Simulation summary

MACE-MPA-0 (machine-learned potential) gives lead(II) zirconate (space group P4mm) a ΔE relative to Pm-3m of -43.80 meV per atom. DFT (r2SCAN) predicts that cubic lead hafnium oxide (optimization started from an orthorhombic Pmmm cell) (remark: doubtful: it includes the strain energy of another functional's geometry) has a ΔE relative to Pm-3m of 0.02 meV per atom. DFT (LDA) predicts that elemental antimony (space group P6_3/mmc) (remark: doubtful: it includes the strain energy of another functional's geometry) has a ΔE relative to Pm-3m of 105.7 meV per atom. MACE-MPA-0+D3(BJ) (machine-learned potential) gives strontium zirconium trioxide (space group Imma) a ΔE relative to Pm-3m of -56.47 meV per atom.